First-principles data

Within r2SCAN, VCo5Al2 (R-3m, no. 166) (remark: doubtful) is found to have a volume per atom of 11.5 Å³/atom. Cs2HfBr5I (I4mm, no. 107) ((110)-plane biaxial strain: +2%) was studied in MACE-MPA-0+D3(BJ) (machine-learned potential), where its volume per atom equals 38.2 Å³/atom. Ag2HfWO6 (R3, no. 146) was studied in TPSS, where its volume per atom equals 13.8 Å³/atom. Within HSE12, Cu2Cr3NbS8 (R-3m, no. 166) is found to have a volume per atom of 17.8 Å³/atom.